Calculated properties

Within GGA-PBEsol, blue gold (AuIn$_{2}$) is found to have a longitudinal speed of sound of 3.09 km/s, a transverse speed of sound of 1.46 km/s and a Debye temperature of 171 K. Experimentally, it has a Debye temperature of 187 K.